{"formula": "MgTiZn₂", "sg": "Fm-3m", "xc": "r2SCAN", "electronic density of states near the Fermi level (within about 0.2 eV) [states/eV per atom]": 0.494, "⟨v_F⟩ [10⁵ m/s]": 3.753}
{"formula": "MgPtAs", "sg": "F-43m", "case": "(1 1 0)-oriented surface, 12.8 Å slab", "xc": "vdW-DF-cx", "electronic density of states near the Fermi level (within about 0.2 eV) [states/eV per atom]": 0.431}
{"formula": "ZrCuGe", "sg": "Pnma", "case": "(0 0 1)-oriented surface, 3.7 Å slab", "xc": "PBEsol", "electronic density of states near the Fermi level (within about 0.2 eV) [states/eV per atom]": 0.825}
{"formula": "Pt₃Ni₅", "sg": "P4/mmm", "case": "(1 1 0)-oriented surface, 5.6 Å slab", "xc": "HSE06", "electronic density of states near the Fermi level (within about 0.2 eV) [states/eV per atom]": 0.363, "spin polarisation in the vicinity of the Fermi level [%]": -36.05, "maximum local spin moment [μB]": 1.359}
{"formula": "HfPt2Cu", "sg": "I4/mmm", "case": "(100) surface, 7.9 Å film", "xc": "HSE06", "electronic density of states near the Fermi level (within about 0.2 eV) [states/eV per atom]": 0.678}
{"formula": "Ba₂CuZn", "sg": "R3m", "xc": "r2SCAN+SOC", "electronic density of states near the Fermi level (within about 0.2 eV) [states/eV per atom]": 0.867, "⟨v_F⟩ [10⁵ m/s]": 3.715}
{"formula": "In4SbSe3", "sg": "I4/mmm", "case": "(100) surface, 11.8 Å film", "xc": "LDA", "electronic density of states near the Fermi level (within about 0.2 eV) [states/eV per atom]": 0.342}
{"formula": "SrTl₃", "sg": "Pm-3m", "xc": "vdW-DF3-opt1", "electronic density of states near the Fermi level (within about 0.2 eV) [states/eV per atom]": 0.646, "⟨v_F⟩ [10⁵ m/s]": 8.062}
{"formula": "HfCu₂Si₂", "sg": "I4/mmm", "xc": "rev-vdW-DF2", "electronic density of states near the Fermi level (within about 0.2 eV) [states/eV per atom]": 0.258}
{"formula": "V₂Ru₂Ga", "sg": "Cmcm", "case": "(1 1 0)-oriented surface, 5.9 Å slab", "xc": "HSE06", "electronic density of states near the Fermi level (within about 0.2 eV) [states/eV per atom]": 0.495}
{"formula": "Ge₄C", "sg": "R-3m", "case": "(11-20)-oriented surface, 5.6 Å slab", "xc": "r2SCAN", "electronic density of states near the Fermi level (within about 0.2 eV) [states/eV per atom]": 0.309}
{"formula": "CaZn₃Ge₂", "sg": "C2/m", "case": "(1 0 0)-oriented surface, 21.5 Å slab", "xc": "PBEsol", "electronic density of states near the Fermi level (within about 0.2 eV) [states/eV per atom]": 0.280}
{"formula": "Y₃Sc₇", "sg": "C2/m", "case": "(1 0 0)-oriented surface, 8.3 Å slab", "xc": "HSE06", "electronic density of states near the Fermi level (within about 0.2 eV) [states/eV per atom]": 1.546}
{"formula": "Ba₂PtCu", "sg": "R3m", "xc": "vdW-DF3-opt2", "electronic density of states near the Fermi level (within about 0.2 eV) [states/eV per atom]": 0.890}
{"formula": "Fe₂CoPt", "sg": "I-4m2", "case": "(1 0 0)-oriented surface, 3.6 Å slab", "xc": "HSE06", "electronic density of states near the Fermi level (within about 0.2 eV) [states/eV per atom]": 0.342, "spin polarisation in the vicinity of the Fermi level [%]": -38.35, "maximum local spin moment [μB]": 3.328}
{"formula": "PdZn₅", "sg": "Amm2", "case": "(0 1 0)-oriented surface, 7.0 Å slab", "xc": "PBEsol", "electronic density of states near the Fermi level (within about 0.2 eV) [states/eV per atom]": 0.323}
{"formula": "Pd₂PtSn₂", "sg": "Cmc2₁", "case": "(1 0 0)-oriented surface, 8.6 Å slab", "xc": "r2SCAN+D3(BJ)-ATM", "electronic density of states near the Fermi level (within about 0.2 eV) [states/eV per atom]": 0.479}
{"formula": "Y₂Al₃Si₂", "sg": "C2/m", "case": "(1 0 0)-oriented surface, 9.9 Å slab", "xc": "r2SCAN", "electronic density of states near the Fermi level (within about 0.2 eV) [states/eV per atom]": 0.560}
{"formula": "Zr2ZnAl", "sg": "Amm2", "case": "(010) surface, 5.0 Å film", "xc": "r2SCAN", "electronic density of states near the Fermi level (within about 0.2 eV) [states/eV per atom]": 1.151}
{"formula": "BaNiSnGe₂", "sg": "I4mm", "case": "(1 0 0)-oriented surface, 9.1 Å slab", "xc": "LDA", "remark": "doubtful", "electronic density of states near the Fermi level (within about 0.2 eV) [states/eV per atom]": 0.448}
{"formula": "PtAgCu₂", "sg": "P4/mmm", "case": "(1 1 0)-oriented surface, 7.9 Å slab", "xc": "HISS", "remark": "doubtful", "electronic density of states near the Fermi level (within about 0.2 eV) [states/eV per atom]": 0.280}
{"formula": "PdV₂S₂Se₄", "sg": "C2/m", "case": "sheet, number of layers: 2", "xc": "rVV10", "electronic density of states near the Fermi level (within about 0.2 eV) [states/eV per atom]": 0.287}
{"formula": "Pd₄Au₃", "case": "(001) film, around 10 Å thick, {110} surface in the parent cubic setting, substitutional Pt on the outermost Pd sites", "xc": "r2SCAN", "electronic density of states near the Fermi level (within about 0.2 eV) [states/eV per atom]": 1.086}
{"formula": "PtCu₂Al", "sg": "I-4m2", "xc": "HISS", "electronic density of states near the Fermi level (within about 0.2 eV) [states/eV per atom]": 0.245, "⟨v_F⟩ [10⁵ m/s]": 10.68}
{"formula": "PuCoC₂", "sg": "Amm2", "xc": "HSE06", "electronic density of states near the Fermi level (within about 0.2 eV) [states/eV per atom]": 0.076, "spin polarisation in the vicinity of the Fermi level [%]": 81.78, "maximum local spin moment [μB]": 4.528}
{"formula": "HfCo₆Si₆", "sg": "P6/mmm", "case": "(10-11)-oriented surface, 11.0 Å slab", "xc": "v2-sregTM", "electronic density of states near the Fermi level (within about 0.2 eV) [states/eV per atom]": 0.557}
{"formula": "Y₃AgZn₂", "sg": "P4/mmm", "case": "(1 0 1)-oriented surface, 10.1 Å slab", "xc": "vdW-DF2", "electronic density of states near the Fermi level (within about 0.2 eV) [states/eV per atom]": 1.089}
{"formula": "ScRhCoSi₂", "sg": "I-4m2", "case": "(1 0 0)-oriented surface, 3.8 Å slab", "xc": "optPBE-vdW", "electronic density of states near the Fermi level (within about 0.2 eV) [states/eV per atom]": 0.831}
{"formula": "Pd₅Zn₂Si", "sg": "Pbam", "case": "(1 0 0)-oriented surface, 5.4 Å slab", "xc": "r2SCAN+D3(BJ)", "electronic density of states near the Fermi level (within about 0.2 eV) [states/eV per atom]": 0.402}
{"formula": "BaCu2Al", "sg": "Pmmn", "case": "(010) surface, 13.9 Å film", "xc": "r2SCAN+D4", "remark": "doubtful", "electronic density of states near the Fermi level (within about 0.2 eV) [states/eV per atom]": 0.550}
{"formula": "AuAsTe", "sg": "P-1", "xc": "HSE06", "electronic density of states near the Fermi level (within about 0.2 eV) [states/eV per atom]": 0.267}
{"formula": "PdTa₂Te₆", "sg": "C2/m", "case": "sheet, 1L nanosheet", "xc": "optPBE-vdW", "electronic density of states near the Fermi level (within about 0.2 eV) [states/eV per atom]": 0.270}